restructured form of amorphous SiO2 with F, one impact of a neutral 25 eV Ar atom, incident along the normal, aimed at a point 0.1 Å from the highest atom, which is F, on a line that passes 0.10 Å from F 0.8 Å above the top and 1.02 Å from Si 0.4 Å below the top, slab at 0 K by DFT (r2SCAN) (remark: not checked against measurements; a longer run might end differently; the slab is thin for this impact; one trajectory, not a mean; a learned potential made the glass) -> permanent energy change of the relaxed substrate and any sputtered or scattered species at rest, referenced to the unbombarded substrate and free projectile 4.67 eV
Si(100)-(2×1), with one Cl on each dimer atom, one impact of a neutral 25 eV Ne atom, incident along the normal, aimed at a point 0.1 Å from the highest Si atom, on a line that passes 0.75 Å from Cl 1.9 Å above the top and 0.10 Å from Si at the top, slab at 0 K by RPBE on r2SCAN geometries (remark: not checked against measurements; one trajectory, not a mean) -> permanent energy change of the relaxed substrate and any sputtered or scattered species at rest, referenced to the unbombarded substrate and free projectile 7.21 eV